Computed values

[HSE06] ZrB (zirconium boride) [Pnma]: θD from the mean sound velocity = 698.9 K
[LDA] SnGe3Se3Te [Amm2]: ΔEf = -0.25 eV atom⁻¹